Simulation summary

r²SCAN predicts that a Ni₃Ge(101) slab (I4/mmm, #139) (outermost layer half a plane of Ni, subsurface Ni and Ge) has a surface energy of 2.1 J m⁻².

r²SCAN gives the (010) surface of KLi3PbO4 (P-1) (ending in K over O) a surface energy of 0.5 J m⁻².

r²SCAN predicts that a BiMg₂VO₆(010) slab (Cmcm, #63) (outermost layer half a plane of O, subsurface BiMg₂) has a surface energy of 1.2 J m⁻².

r²SCAN+rVV10 predicts that an Ag₂HgSnTe₄(001) slab (I4̄2m, #121) (outermost layer half a plane of Ag, subsurface 2 Te) has a surface energy of 0.3 J m⁻².

r²SCAN predicts that a ZrPN₃(221̄) slab (C2/c, #15) (outermost layer 2 N, subsurface N) has a surface energy of 1.3 J m⁻².

r²SCAN gives a BaCuSn₂(110) slab (Cmcm, #63) (outermost layer Ba, subsurface Sn) a surface energy of 0.6 J m⁻².

r²SCAN gives a SrIrO₄(010) slab (Pbcm, #57) (outermost layer half a plane of O, subsurface Sr) a surface energy of 0.8 J m⁻².

r²SCAN predicts that a WN₂(311) slab (Fd3̄m, #227) (outermost layer half a plane of N, subsurface W) has a surface energy of 1.5 J m⁻².

r²SCAN gives the (10-10) surface of Y10Sn3Sb3 (P-62m) (ending in SnSb over 2 Y) a surface energy of 1.1 J m⁻².

r²SCAN gives a Mn₃C₂(0001) slab (R3̄c, #167) (outermost layer C, subsurface 3 Mn) a surface energy of 2.3 J m⁻².

r²SCAN+U predicts that the (10-11) surface of La3MoO6 (R-3) (ending in half a plane of Mo over O) has a surface energy of 1.4 J m⁻².

r²SCAN gives a SrGaSn(0001) slab (P6₃/mmc, #194) (outermost layer half a plane of Sr, subsurface Sn) a surface energy of 0.8 J m⁻².

r²SCAN predicts that the (001) surface of Pd2OCl2 (I41/amd) (ending in half a plane of Pd over Cl) has a surface energy of 0.9 J m⁻².

r²SCAN+rVV10 predicts that an InSb₂S₄Cl(201̄) slab (C2/m, #12) (outermost layer half a plane of S, subsurface Sb₂Cl) has a surface energy of 0.4 J m⁻².

r²SCAN predicts that the (10-10) surface of SrPtAs (P63/mmc) (ending in half a plane of Sr over PtAs) has a surface energy of 1.1 J m⁻².

r²SCAN+rVV10 gives the (001) surface of Bi4(P2Se6)3 (P-1) (ending in Se over Se and 3 Se) a surface energy of 0.2 J m⁻².

r²SCAN predicts that a MgIn₃(111) slab (Pm3̄m, #221) (outermost layer MgIn₃, subsurface MgIn₃) has a surface energy of 0.4 J m⁻².

r²SCAN predicts that a Cu₂GaF₆(100) slab (Pnnm, #58) (outermost layer 2 F, subsurface F) has a surface energy of 0.3 J m⁻².

r²SCAN predicts that an orthorhombic ZnSiN₂(010) slab (outermost layer N, subsurface ZnSi) has a surface energy of 2.3 J m⁻².

r²SCAN predicts that an Y₃Ga₅O₁₂(110) slab (Ia3̄d, #230) (outermost layer half a plane of Ga, subsurface O) has a surface energy of 2.0 J m⁻².

r²SCAN predicts that a EuBi₂O₄I(001) slab (P4/mmm, #123) (outermost layer half a plane of I, subsurface Bi) has a surface energy of 0.3 J m⁻².

r²SCAN gives a Mg₂PdIn(100) slab (P4/mmm, #123) (outermost layer half a plane of PdIn, subsurface 2 Mg) a surface energy of 1.1 J m⁻².

r²SCAN predicts that a Sc₅ZrIn₆(123) slab (Immm, #71) (outermost layer Sc₅ZrIn₆, subsurface Sc₅ZrIn₆) has a surface energy of 1.1 J m⁻².

r²SCAN predicts that a NiGe₂(110) slab (Cmce, #64) (outermost layer Ge, subsurface Ni) has a surface energy of 0.8 J m⁻².